[r²SCAN] HfWN in #157, P atom occupying a N lattice site (P_N) (site 2 of 2), substitution level 1/9: DOS near EF (about ±0.4 eV) = 0.324 states/eV per atom
[r2SCAN+D3(BJ)-ATM] ordered Hf0.25Zr0.25Ti0.5Si in #2, In atom occupying a Si lattice site (In_Si) (next to 1 Hf, 2 Si, 4 Ti and 2 Zr), substitution level 1/16: DOS near EF (about ±0.4 eV) = 0.363 states/eV per atom
[r²SCAN] C11b molybdenum disilicide: DOS near EF (about ±0.4 eV) = 0.091 states/eV per atom
[MS2] ScTe in P63/mmc, Y substituting for Sc, 25% Y: DOS near EF (about ±0.4 eV) = 0.559 states/eV per atom
[r²SCAN] TiMo3S8 in #187: DOS near EF (about ±0.4 eV) = 0.134 states/eV per atom
[r²SCAN] Ti2CN in #166, neutral Ti-site vacancy (V_Ti), simulation box of 28 atoms: DOS near EF (about ±0.4 eV) = 0.208 states/eV per atom
[PBE] WMo3N4 in P-3m1, neutral Mo-on-W antisite, 32-atom cell: DOS near EF (about ±0.4 eV) = 0.418 states/eV per atom
[optB88-vdW] HfSeTe in #156, neutral Hf-site vacancy (V_Hf), simulation box of 27 atoms: DOS near EF (about ±0.4 eV) = 0.327 states/eV per atom
[PBE] Ti4GaAlC2 in P-6m2, neutral Ti-on-Ga antisite, 32-atom cell: DOS near EF (about ±0.4 eV) = 0.540 states/eV per atom
[r²SCAN] LiZn3 in P63/mmc (remark: doubtful): DOS near EF (about ±0.4 eV) = 0.205 states/eV per atom
[LDA] SrCu2As2 in I4/mmm, Zn substituting for Cu, 1 in 10: DOS near EF (about ±0.4 eV) = 0.381 states/eV per atom
[r²SCAN] Al4B4P5N3 in #44: DOS near EF (about ±0.4 eV) = 0.095 states/eV per atom
[PBE] ordered Hf0.5ZrTi0.5N in #38: DOS near EF (about ±0.4 eV) = 0.523 states/eV per atom
[LDA] RuCo6 in #12, Al atom occupying a Co lattice site (Al_Co) (next to 10 Co and 2 Ru), 16.7% Al doping: DOS near EF (about ±0.4 eV) = 1.450 states/eV per atom, spin polarization ratio near the Fermi energy = -9.58 %, cell spin magnetic moment = 4.429 Bohr magnetons, largest local magnetic moment (spin contribution) = 1.217 Bohr magnetons
[LDA] HfNbCN in #160: DOS near EF (about ±0.4 eV) = 0.314 states/eV per atom
[PBEsol] PaIr3 in #123, neutral Ir-on-Pa antisite (Ir_Pa), 32-atom simulation cell, +2.4% equibiaxial strain parallel to (001): DOS near EF (about ±0.4 eV) = 0.758 states/eV per atom